Calculated properties

C on O's site next to Zr on Hf's site in HfO2 (Pca21) (charge +1, spin 1/2, on the O site with 4 Hf at a mean 2.18 Å, about C1 symmetry, nucleus: Hf with 6 O at 2.02 to 2.35 Å and 1 C at 2.52 Å, 2.52 Å from the atom with the most spin) was studied in PBEsol on HSE06 geometries (remark: the electron may be partly the host's own), where its Voronoi spin population of the atom equals 0.039 electrons.

Within hybrid DFT (HSE06), a defect pair of aluminum-site yttrium and aluminum-site zirconium in α-Al2O3 (R-3c) (charge -1, spin 1, about C1 symmetry, nucleus: Zr with 6 O at 2.09 to 2.22 Å, part of the defect and with the most spin) is found to have a Voronoi spin population of the atom of 1.096 electrons, a spin-up minus spin-down s occupation in the atom's PAW sphere of 0.087 electrons, a p contribution to the site's PAW-sphere spin magnetisation of 0.001 electrons, a d contribution to the site's PAW-sphere spin magnetisation of 0.816 electrons and a f-electron spin density integrated over the atomic PAW sphere of 0.002 electrons.

A defect pair of yttrium-site calcium and yttrium-site germanium in cubic Y2O3 (charge +2, spin 1, on the Y site with 6 O at a mean 2.28 Å and the Y site with 6 O at a mean 2.28 Å, about C1 symmetry, nucleus: Y with 6 O at 2.20 to 2.46 Å, 4.7 Å from the atom with the most spin) was studied in r2SCAN on HSE06 geometries, where its Voronoi spin population of the atom equals -0.013 electrons.

Within hybrid DFT (HSE06), a defect pair of silicon-site boron and carbon-site chlorine in 4H-SiC (4H polytype, charge -1, spin 1/2, on the hexagonal site of C and the quasi-cubic site of Si, about C1 symmetry, nucleus: Si with 4 C at 1.88 to 1.90 Å, 2.67 Å from the atom with the most spin) is found to have a Voronoi spin population of the atom of 0.061 electrons, a spin-up minus spin-down s occupation in the atom's PAW sphere of 0.001 electrons, a p contribution to the site's PAW-sphere spin magnetisation of 0.002 electrons and a d contribution to the site's PAW-sphere spin magnetisation of 0.015 electrons.

Within DD-PBE0 on HSE06 geometries, N on O's site next to Sr on Hf's site in HfZrO4 (Pc) (polar orthorhombic phase, Hf and Zr in alternate (001) planes, charge 0, spin 1/2, on the O site with 2 Hf and 1 Zr at a mean 2.11 Å, about C1 symmetry, nucleus: Hf with 7 O at 1.99 to 2.64 Å and 1 N at 2.17 Å, 2.17 Å from the atom with the most spin) is found to have a Voronoi spin population of the atom of -0.003 electrons.

Lanthanum-site cobalt in hexagonal La2O3 (charge +1, spin 5/2, about C3v symmetry, nucleus: La with 7 O at 2.32 to 2.72 Å, 3.35 Å from the atom with the most spin, mean of 3 alike) was studied in DD-PBE0 on HSE06 geometries, where its Voronoi spin population of the atom equals -0.001 electrons.

Within r2SCAN on HSE06 geometries, a defect pair of phosphorus-site sulfur and a gallium-site vacancy in zinc-blende GaP (F-43m) (charge 0, spin 1, about C3v symmetry, nucleus: P with 4 Ga at 2.36 to 2.38 Å, 3.93 Å from the atom with the most spin, mean of 6 alike) is found to have a Voronoi spin population of the atom of 0.042 electrons.

La on Zr's site next to N on O's site in ZrSiO4 (I41/amd) (charge 0, spin 1, about Cs symmetry, nucleus: Si with 3 O at 1.58 to 1.60 Å and 1 N at 1.79 Å, 1.79 Å from the atom with the most spin) was studied in DD-PBE0 on HSE06 geometries (remark: the ground state is unsure), where its Voronoi spin population of the atom equals 0.002 electrons.

Within hybrid DFT (HSE06), a defect pair of oxygen-site fluorine and zirconium-site yttrium in m-ZrO2 (charge -1, spin 1/2, on the O site with 3 Zr at a mean 2.09 Å, about C1 symmetry, nucleus: F with 2 Zr at 2.18 to 2.24 Å, 1 Y at 2.24 Å and 1 O at 2.51 Å, part of the defect, 2.18 Å from the atom with the most spin) is found to have a Voronoi spin population of the atom of 0.011 electrons and a p contribution to the site's PAW-sphere spin magnetisation of 0.002 electrons.

Within PBEsol on HSE06 geometries, Ga on Si's site next to interstitial Cr in diamond cubic Si (Fd-3m) (charge +1, spin 2, about Cs symmetry, nucleus: Si with 3 Si at 2.35 to 2.38 Å, 1 Ga at 2.53 Å and 1 Cr at 2.66 Å, 2.66 Å from the atom with the most spin, mean of 2 alike) is found to have a Voronoi spin population of the atom of 0.038 electrons.

A defect pair of silicon-site zirconium and an oxygen self-interstitial in low quartz (SiO2) (charge +1, spin 1/2, about C1 symmetry, nucleus: Si with 4 O at 1.60 to 1.64 Å, 3.52 Å from the atom with the most spin) was studied in r2SCAN on HSE06 geometries, where its Voronoi spin population of the atom equals 0.000 electrons.

A defect pair of gallium-site lithium and gallium-site titanium in β-Ga2O3 (charge +2, spin 3/2, on the Ga site with 4 O at a mean 1.84 Å and the Ga site with 6 O at a mean 2.00 Å, about Cs symmetry, nucleus: Ti with 6 O at 1.88 to 2.13 Å, part of the defect, 3.65 Å from the atom with the most spin) was studied in hybrid DFT (HSE06) (remark: the ground state is unsure), where its Voronoi spin population of the atom equals -0.001 electrons and its d contribution to the site's PAW-sphere spin magnetisation equals -0.001 electrons.

A defect pair of titanium-site yttrium and titanium-site yttrium in anatase TiO2 (I41/amd) (charge -1, spin 1/2, about C1 symmetry, nucleus: Y with 6 O at 2.09 to 2.37 Å, part of the defect, 2.37 Å from the atom with the most spin) was studied in DD-PBE0 on HSE06 geometries, where its Voronoi spin population of the atom equals -0.001 electrons.

A defect pair of aluminum-site yttrium and an aluminum-site vacancy in wurtzite AlN (charge 0, spin 3/2, about Cs symmetry, nucleus: Y with 5 N at 2.15 to 2.61 Å, part of the defect, 4.28 Å from the atom with the most spin) was studied in DD-PBE0 on HSE06 geometries, where its Voronoi spin population of the atom equals 0.001 electrons.

Tin-site molybdenum in tetragonal rutile SnO2 (charge 0, spin 1, about C2h symmetry, nucleus: Sn with 6 O at 2.05 to 2.07 Å, 3.72 Å from the atom with the most spin, mean of 2 alike) was studied in PBEsol on HSE06 geometries (remark: not a gapped ground state in this method), where its Voronoi spin population of the atom equals 0.007 electrons.

Within hybrid DFT (HSE06), Pt on Ge's site in diamond-cubic Ge (Fd-3m) (at the measured lattice, charge -1, spin 1/2, about Cs symmetry, nucleus: Ge with 1 Pt at 2.37 Å and 3 Ge at 2.40 to 2.49 Å, 2.37 Å from the atom with the most spin) (remark: sensitive to the k-mesh) is found to have a Voronoi spin population of the atom of -0.001 electrons, a spin-up minus spin-down s occupation in the atom's PAW sphere of -0.003 electrons, a p contribution to the site's PAW-sphere spin magnetisation of -0.009 electrons and a d contribution to the site's PAW-sphere spin magnetisation of 0.004 electrons.